Simulation summary

1. La2AlN3 (C2/c): r²SCAN + spin-orbit coupling thermopower S (undoped, T = 900 K) -549 uV/K
2. Cu2HfSe3 (C2/m): r²SCAN + spin-orbit coupling (remark: The undoped crystal's own electrons and holes change the coefficient by 10 μV/K or more up to 10¹⁸ per cm³ at 600 K and up to 10¹⁹ at 900 K, and the second set's often at heavier doping and lower temperature too. Those values, of which some even have their sign reversed, hang on the gap, and on giving electrons and holes the same relaxation time. r2SCAN usually makes a gap too narrow) thermopower S (undoped, T = 300 K) -55 uV/K